DFT results

Calculations on the (001) tetragonal Mg4LaIr2 surface (space group #136) (10.0-Å-thick slab) with vdW-DF (remark: doubtful: it includes the strain energy of another functional's geometry) yield a surface energy σ of 1.28 J m⁻².

With r²SCAN+D3(BJ), we obtain for Sb substituting for Ca in Ca2Ga2O5 (space group Ima2) (1 in 8) a calculated widest DOS gap near the Fermi level EF of 2.724 eV and a calculated gap between the highest occupied and lowest unoccupied levels of 0.000 eV.

With r²SCAN, we obtain for the (001) orthorhombic LaGaSe2 surface (space group #63) (8.4-Å-thick slab) a surface energy σ of 1.00 J m⁻².

Calculations on N substituting for S (next to 2 Mn and 1 Ni) in MnNiS4 (space group Imma) (12.5% N) with r²SCAN+rVV10 (remark: not the ground state) yield an electronic DOS in a window of about ±0.4 eV centered on the Fermi energy of 0.297 states/eV per atom, a near-EF spin polarization of 12.34 % and a net spin magnetisation per cell of 4.76 Bohr magnetons.

With PBEsol, we obtain for monoclinic Ti2GeWC4 (space group #8) an electronic DOS in a window of about ±0.4 eV centered on the Fermi energy of 0.324 states/eV per atom.

Calculations on BaPdSn (space group P213) with PBEsol yield a lowest optical phonon frequency at Γ (imaginary shown as negative) of 38.35 1/cm.

With PBEsol, we obtain for a neutral gold vacancy (V(Au)) (next to 4 In and 2 Sb) in tetragonal Au4In3Sb (space group #139) (32-atom supercell, referenced to the pure elements) a defect formation energy of 0.46 eV.

Calculations on a neutral tin-on-platinum antisite (Sn(Pt)) (5-fold site) in tetragonal Ba2Pt3AgSn4 (space group #115) (supercell of 30 atoms) with HISS yield an electronic DOS in a window of about ±0.4 eV centered on the Fermi energy of 0.391 states/eV per atom.

Calculations on a neutral gallium vacancy (V(Ga)) in tetragonal Rh2AgGa2 (space group #127) (supercell of 30 atoms) with r²SCAN+SOC yield an electronic DOS in a window of about ±0.4 eV centered on the Fermi energy of 0.421 states/eV per atom.

Calculations on the (10-11) rhombohedral IrCo surface (space group #166) (9.1-Å-thick slab) with HSE12 (remark: doubtful: the cells may be in different spin or electronic states, so their differences needn't come from the stated change) yield a magnetic moment of 1.02 μB per atom.

With r²SCAN, we obtain for the (101) tetragonal Zr2N2O surface (space group #139) (7.5-Å-thick slab) a surface energy σ of 1.05 J m⁻².

Calculations on rhombohedral Ag4Al3 (space group #146) with PBEsol yield an electronic DOS in a window of about ±0.4 eV centered on the Fermi energy of 0.304 states/eV per atom.

With PBEsol, we obtain for the (100) orthorhombic RbLiCl2 surface (space group #63) (6.1-Å-thick slab) an ionization potential (IP) of 6.11 eV.

With PBEsol, we obtain for a (100) slab of ScFeSi (≈10-Å-thick layer with the outermost Fe substituted by Co, indices in the ordered crystal's lattice basis) a work function of 4.24 eV.

Calculations on the (11-20) trigonal Al2WO6 surface (space group #162) (7.2-Å-thick slab) with PBEsol (remark: doubtful: the cell's symmetry or starting geometry may have kept it from a lower structure) yield a surface energy σ of 1.52 J m⁻².

Calculations on the (110) tetragonal Ir8Cu surface (space group #139) (5.7-Å-thick slab) with r²SCAN yield a work function of 5.47 eV.

Calculations on the (100) monoclinic Zr2Pt2Ga surface (space group #15) (13.3-Å-thick slab) with HSEsol yield a work function of 3.95 eV.

Calculations on a neutral gallium-on-cobalt antisite (Ga(Co)) in tetragonal FeCoGa (space group #107) (27-atom supercell, referenced to the pure elements) with PET-OMat-S (machine-learned potential) yield a defect formation energy of 0.94 eV.

Calculations on monoclinic YSc2Hf3N6 (space group #12) with HSE06 yield an electronic DOS in a window of about ±0.4 eV centered on the Fermi energy of 0.197 states/eV per atom.

Calculations on tetragonal perovskite strontium hafnium oxide with r²SCAN yield a lattice parameter a of 5.733 Å and a c-axis lattice parameter of 8.268 Å.

Calculations on a silicon substitutional on aluminum (Si(Al)) (site 2 of 2) in monoclinic Ga3Al2P2As3 (space group #8) (1-in-6 replacement) with PET-OMat-S+D3(BJ) (machine-learned potential) yield an energy of substitution of 1.07 eV.

With r²SCAN, we obtain for the (0001) hexagonal TaRu3 surface (space group #194) (8.7-Å-thick slab) a mean nearest-neighbour distance of 2.569 Å, a slab thickness between the outermost nuclei of 6.462 Å and a shortest interatomic distance of 2.552 Å.

With r²SCAN, we obtain for Ti3MnRh2 (space group P4/mmm) a lattice parameter a of 3.049 Å and a c-axis lattice parameter of 9.105 Å.

Calculations on Pb4S3Te (space group Amm2) with HSE06 yield a calculated widest DOS gap near the Fermi level EF of 0.853 eV and a calculated gap between the highest occupied and lowest unoccupied levels of 0.853 eV.